Simulation summary

compound & case & theory & remark & Fermi level above the 4H-SiC VBM at which charge states +2 and +1 have equal formation energy [eV] & (+2/+1) level below E$_{C}$ of 4H-SiC [eV] & (+2/+1) charge transition level above the VBM of amorphous SiO$_{2}$ [eV] & trap level (+2/+1) below E$_{C}$ of a-SiO$_{2}$ [eV] \\
\hline
interstitial O atom close to the interface between SiO$_{2}$ and 4H-SiC(1$\bar{1}$00) & 0.1 Å inside a-SiO$_{2}$ from interface 2, Si coordination number 3 (q = +2) and 2 (q = -2) & HSE06 hybrid DFT & one site in one model; includes a wider rearrangement of the stack; the defect moves or rebonds away from this site; its depth differs with its charge; this method missed its lab check & 0.82 & 2.31 & 3.32 & 4.16 \\